ZnS (zinc sulfide) [P63mc, No. 186], uniaxial [11-20] strain of +2.4%, laterally clamped; HSE; calculated smallest direct gap: 3.245 eV; vs observed: unstrained ZnS (β, F-43m): band gap 3.6 eV (0 K)
C7H10N2O2 [P-1, No. 2], pressurized to 4 GPa; HSE06+D3(BJ); calculated smallest direct gap: 5.620 eV
Pb5CdTe6 [P-3m1, No. 164], pressurized to 2 GPa; HSE; calculated smallest direct gap: 1.084 eV
Mg3Nb6O11 [P-3m1], -1.5% biaxial strain in the (0001) plane; HSE; calculated smallest direct gap: 1.691 eV; energy relative to the unstrained cell: 6.977 meV/atom; mean in-plane stress, positive in tension: -6.158 GPa